Calculated properties

SevenNet-l3i5 (machine-learned potential) predicts that SnSe2O6 in P2_1/c, monoclinic (+2.4% biaxial (100) strain at constant perpendicular cell length) has a strain energy E_s of 4.819 meV atom⁻¹ and an avg. in-plane stress (+ = tension) of 1.930 GPa.

GFN1-xTB (tight binding) predicts that Al2GaAs3 in I-4m2, tetragonal (-1.2% equibiaxial strain in (110)) has a strain energy E_s of 1.703 meV atom⁻¹ and an avg. in-plane stress (+ = tension) of -1.032 GPa.

DFT (PBEsol) predicts that α-GeTe (+3% [11-20] uniaxial strain, lateral dimensions fixed) has a strain energy E_s of 7.336 meV atom⁻¹ and a uniaxial stress (tension positive) of 2.884 GPa.

DFT (PBEsol) gives AlBP2 in R3m, rhombohedral (shear strain of +3.6% between the [1-100] and [0001] directions) a strain energy E_s of 3.796 meV atom⁻¹ and a τ_shear of 2.110 GPa.

DFT (PBEsol) predicts that tetragonal TiPbO3 in P4mm, tetragonal (+1% equibiaxial strain in (110)) has a strain energy E_s of 1.473 meV atom⁻¹ and an avg. in-plane stress (+ = tension) of 1.825 GPa.

rev-vdW-DF2 predicts that SnHfS4 in P3m1, trigonal (+0.75% equibiaxial strain in (0001)) has a strain energy E_s of 1.186 meV atom⁻¹ and an avg. in-plane stress (+ = tension) of 1.118 GPa.

r2SCAN+D3(BJ) predicts that ordered GaTe0.5S0.5 in P6_3mc, hexagonal (+2.4% biaxial (0001) strain at constant perpendicular cell length) has a strain energy E_s of 10.28 meV atom⁻¹ and an avg. in-plane stress (+ = tension) of 2.517 GPa.

PET-MAD-S 1.6+D3(BJ) (machine-learned potential) gives Cu2BaGeSe4 in I222, orthorhombic (-0.75% equibiaxial strain in (001)) a strain energy E_s of 0.669 meV atom⁻¹ and an avg. in-plane stress (+ = tension) of -0.573 GPa.

rVV10 gives HgCN2 in P2_1/c, monoclinic (+3% equibiaxial strain in (010)) a strain energy E_s of 5.284 meV atom⁻¹ and an avg. in-plane stress (+ = tension) of 1.680 GPa.

GAM predicts that Cu8PtNi in P4/m, tetragonal (+1.6% equibiaxial strain in (001)) has a strain energy E_s of 2.084 meV atom⁻¹ and an avg. in-plane stress (+ = tension) of 1.606 GPa.

WC gives hexagonal CdSe (-2.25% [11-20] uniaxial strain) a strain energy E_s of 2.025 meV atom⁻¹ and a uniaxial stress (tension positive) of -0.933 GPa.

DFT (r2SCAN) gives ordered Cd0.25Zn0.75S0.75Se0.25 in R3m, rhombohedral (shear strain of +3% between the [0001] and [11-20] directions) a strain energy E_s of 1.381 meV atom⁻¹ and a τ_shear of 0.678 GPa.